First-principles data

Task: estimate the SevenNet-l3i5 (machine-learned potential) result for MoS3W [Pm, #6].
Answer: B_0 95 GPa

Q: What does DFT-LDA give for Ba2O3Sr [Immm, #71]?
A: The B_0 is 91 GPa.

Q: What does HSE06 hybrid DFT give for Al2MoW5 [P-4m2, #115]?
A: The B_0 is 271 GPa.

Q: What does r2SCAN meta-GGA give for AuCCoLa2 [P4/mmm, #123]?
A: The B_0 is 101 GPa.